| Compound | Symmetry | Case | Theory | Remark | Result |
|---|---|---|---|---|---|
| B2 RuAl | Pm-3m | Gd substituting for Ru, 12.5% Gd | DFT (r2SCAN) | - | DOS near E$_{F}$ (about ±0.4 eV) 0.455 states/eV per atom; spin polarisation in the vicinity of the Fermi level 0.85 %; total spin moment per cell 7.412 μB; highest spin magnetic moment among all atomic sites 6.877 μB |
| α-Sr$_{2}$VO$_{4}$ | - | P substitutional on O (P$_\text{O}$) (next to 1 V), 1 in every 20 substituted | hybrid DFT (HSE06) | - | DOS near E$_{F}$ (about ±0.4 eV) 0.000 states/eV per atom; total spin moment per cell 4 μB; highest spin magnetic moment among all atomic sites 0.829 μB |
| beta-PdCu | - | Na substitutional on Cu (NaCu), 1 in every 16 substituted | hybrid DFT (HSE06) | doubtful: the average over energy may be far from the value at the Fermi level itself, and can even change the other way | DOS near E$_{F}$ (about ±0.4 eV) 0.272 states/eV per atom |
| D022 NbPd$_{3}$ | I4/mmm | Ti substitutional on Pd (TiPd) (site 2 of 2), 1 in every 27 substituted | hybrid DFT (HSE06) | - | DOS near E$_{F}$ (about ±0.4 eV) 0.485 states/eV per atom |
| Zr2IrPt3Si4 | P-4m2 | neutral Si interstitial, 40-atom cell | DFT (LDA) | - | DOS near E$_{F}$ (about ±0.4 eV) 0.318 states/eV per atom |
| Sc5Fe | P-1 | - | DFT (LDA) | - | DOS near E$_{F}$ (about ±0.4 eV) 1.277 states/eV per atom |
| rhombohedral V$_{2}$O$_{3}$ | - | Zr substitutional on vanadium (Zr$_\text{V}$), 1 in every 16 substituted | DFT-PBEsol | - | DOS near E$_{F}$ (about ±0.4 eV) 0.555 states/eV per atom; spin polarisation in the vicinity of the Fermi level 27.12 %; total spin moment per cell 16.22 μB; highest spin magnetic moment among all atomic sites 1.019 μB |
| rhombohedral VFeF$_{6}$ | R$\bar{3}$ | - | DFT-PBEsol | - | DOS near E$_{F}$ (about ±0.4 eV) 0.534 states/eV per atom; spin polarisation in the vicinity of the Fermi level -100 %; highest spin magnetic moment among all atomic sites 3.762 μB |
| 1T-NbSe2 | P-3m1 | - | DFT (LDA) | - | DOS near E$_{F}$ (about ±0.4 eV) 0.547 states/eV per atom |
| Y4Ga2O | I4/mmm | neutral Y-on-Ga antisite, 35-atom cell | DFT (r2SCAN) | - | DOS near E$_{F}$ (about ±0.4 eV) 0.576 states/eV per atom |
| IrBi₂O₆ | Pc | Sn incorporated on the Bi sublattice (site 2 of 2), 25% Sn substitution | hybrid DFT (HSE06) | - | DOS near E$_{F}$ (about ±0.4 eV) 0.217 states/eV per atom |
| TaW3S3Se5 | Cm | neutral Se vacancy (site 1 of 5), 24-atom cell | r²SCAN+rVV10 | - | DOS near E$_{F}$ (about ±0.4 eV) 0.323 states/eV per atom |
| tetragonal Sr$_{4}$ZnIn | P4/mmm | - | DFT-PBEsol | - | DOS near E$_{F}$ (about ±0.4 eV) 0.795 states/eV per atom |
| cubic Pd$_{13}$Te$_{3}$ | Fd$\bar{3}$m | Pb substitutional on Pd (PbPd) (next to 10 Pd and 4 Te), 1 in every 26 substituted | DFT (r2SCAN) | - | DOS near E$_{F}$ (about ±0.4 eV) 0.572 states/eV per atom |
| trigonal Y$_{3}$IrPd$_{2}$Al$_{3}$ | P31m | - | optB86b-vdW | - | DOS near E$_{F}$ (about ±0.4 eV) 0.702 states/eV per atom |
| monoclinic InGa$_{2}$AlAs$_{4}$ | C2/m | neutral Al antisite on the Ga site (AlGa), 32-atom supercell | DFT (r2SCAN) | - | DOS near E$_{F}$ (about ±0.4 eV) 0.336 states/eV per atom |
| rhombohedral LaNiAl$_{4}$Ge$_{2}$ | R$\bar{3}$m | neutral La-site vacancy (VLa), 32-atom supercell | hybrid DFT (HSE06) | - | DOS near E$_{F}$ (about ±0.4 eV) 0.273 states/eV per atom |
| hexagonal BaNi$_{3}$Zn$_{2}$ | P6/mmm | - | MS-PBEl | - | DOS near E$_{F}$ (about ±0.4 eV) 0.504 states/eV per atom |
| trigonal CoCuSnBi | P3m1 | neutral interstitial Bi (Bi$_\text{i}$), 36-atom supercell | r²SCAN+SOC | - | DOS near E$_{F}$ (about ±0.4 eV) 0.564 states/eV per atom |
| monoclinic Y$_{4}$GeBiSe$_{2}$ | P2/m | neutral interstitial Se (Se$_\text{i}$), 32-atom supercell | DFT-PBEsol | - | DOS near E$_{F}$ (about ±0.4 eV) 0.275 states/eV per atom |
| C15 ZrCr$_{2}$ | Fd$\bar{3}$m | - | DFT (r2SCAN) | doubtful: the average over energy may be far from the value at the Fermi level itself, and can even change the other way | DOS near E$_{F}$ (about ±0.4 eV) 0.806 states/eV per atom |
| hexagonal Nb$_{2}$MoN$_{3}$ | P$\bar{6}$m2 | neutral Mo-site vacancy (VMo), 48-atom supercell | DFT-PBEsol | - | DOS near E$_{F}$ (about ±0.4 eV) 0.333 states/eV per atom |
| cubic PtSe$_{2}$ | Pa$\bar{3}$ | - | DFT-PBEsol | - | DOS near E$_{F}$ (about ±0.4 eV) 0.590 states/eV per atom; Voigt–Reuss–Hill shear modulus 38.08 GPa; VRH Young's modulus 104.1 GPa; c$_{11}$ 180.7 GPa; c$_{12}$ 104.1 GPa; c$_{44}$ 37.95 GPa |
| rhombohedral Y$_{8}$ZnTe$_{4}$Se$_{3}$ | R$\bar{3}$m | neutral Te antisite on the Y site (TeY) (next to 3 Se and 3 Te), 32-atom supercell | TM | - | DOS near E$_{F}$ (about ±0.4 eV) 0.392 states/eV per atom |
| orthorhombic La$_{3}$Pt$_{3}$InSn$_{2}$ | Amm2 | - | HSE12s | - | DOS near E$_{F}$ (about ±0.4 eV) 0.332 states/eV per atom |
| tetragonal Rh$_{5}$Ge$_{7}$ | I4mm | - | DFT-PBEsol | - | DOS near E$_{F}$ (about ±0.4 eV) 0.413 states/eV per atom |
| tetragonal Ba$_{2}$ZrFeO$_{6}$ | I4/mmm | neutral N at an interstitial site (N$_\text{i}$), 30-atom supercell | hybrid DFT (HSE06) | - | DOS near E$_{F}$ (about ±0.4 eV) 0.068 states/eV per atom; spin polarisation in the vicinity of the Fermi level 84.68 %; total spin moment per cell 13 μB; highest spin magnetic moment among all atomic sites 4.083 μB |
| tetragonal HfZrAu$_{2}$Ge$_{4}$ | P4mm | neutral Au antisite on the Hf site (AuHf), 32-atom supercell | AM05 | - | DOS near E$_{F}$ (about ±0.4 eV) 0.411 states/eV per atom |
| orthorhombic CrO$_{2}$ | Pnma | S substitutional on O (SO) (site 2 of 2), dopant: S, 6.25% | rMGGAC | - | DOS near E$_{F}$ (about ±0.4 eV) 0.333 states/eV per atom; spin polarisation in the vicinity of the Fermi level 99.74 %; total spin moment per cell 16.01 μB; highest spin magnetic moment among all atomic sites 2.406 μB |
| rhombohedral Sr$_{2}$IrZn | R3m | neutral interstitial Sr (Sr$_\text{i}$), 28-atom supercell | DFT (r2SCAN) | - | DOS near E$_{F}$ (about ±0.4 eV) 0.586 states/eV per atom |
| cubic La$_{3}$AlO | Pm$\bar{3}$m | - | DFT-PBEsol | - | DOS near E$_{F}$ (about ±0.4 eV) 0.680 states/eV per atom |
| Pt6CuSb | P4/mmm | - | HISS | - | DOS near E$_{F}$ (about ±0.4 eV) 0.458 states/eV per atom |